DFT results

Calculations on Al2 Si1 Zn1 (111) (P4/mmm) with r²SCAN+rVV10 yield a work function Φ of 4.12 eV.